Within r2SCAN, Sn3PbTe4 [Cmmm] is found to have an atomic volume of 33 Å^3/atom.
Pt8Mo2VNb [Fmmm] was studied in PET-OMat-S (machine-learned potential), where its atomic volume equals 15 Å^3/atom.